According to RPBE, the (001) surface of Hf3ZrO in C2/m (remark: on (001), N next to Hf, H to Hf and Zr) has a dissociative chemisorption energy of NH3 with fragments on neighbouring sites at the RPBE level of -2.34 eV.